Computed values

optB88-vdW gives In2Pd3AgAu2 (space group C222, No. 21) a density of states within about 0.2 eV of the Fermi level of 0.349 states/eV per atom.

hybrid DFT (HSE06) predicts that RuRh2Pt (space group I-4m2) (+1% uniaxial strain along [001]) has a density of states within about 0.2 eV of the Fermi level of 0.882 states/eV per atom, a mean Fermi velocity of 5.815 10⁵ m/s, an energy relative to the unstrained cell of 1.377 meV/atom and a uniaxial stress, positive in tension of 3.235 GPa.